First-principles data

Task: estimate the DD-r2SCAN result for a Zn(Si) center in 4H-carborundum (lowest-energy configuration for each charge state) (remark: the spin is unsure; not checked against measurements).
Answer: (-1/0) thermodynamic transition level above the valence band edge 0.96 eV, linear pressure coefficient of ε(0/-1) − E_VBM 3 meV/GPa and pressure coefficient of EC − ε(0/-1) 0 meV/GPa

Q: What does HSE06 give for a vacancy of Te beside a vacancy of Te across the layer in free-standing monolayer 2H-MoTe2 (remark: the defect holds the carrier little better than the perfect sheet does; such values missed their lab check)?
A: The (-2/-1) thermodynamic transition level above the valence band edge is 1.83 eV, the (-2/-1) thermodynamic transition level below the conduction band edge is -0.26 eV and the ε(-1/-2) vs. vacuum is -3.39 eV.